DFT results

corundum (Al₂O₃), Cl(O)–Hf(Al) complex, charge +1, spin 1/2, about C1 symmetry, nucleus: O with 3 Al at 1.81 to 1.96 Å and 1 Hf at 2.01 Å, 2.01 Å from the atom with the most spin | HSE06 hybrid DFT | ¹⁷O A-tensor eigenvalue of smallest magnitude 7.44 MHz | oxygen-17 hyperfine interaction tensor eigenvalue with the middle absolute value 8.14 MHz | ¹⁷O principal hyperfine coupling constant (largest in magnitude) -11.7 MHz | core spin-polarisation contribution to A_iso(¹⁷O) 3.34 MHz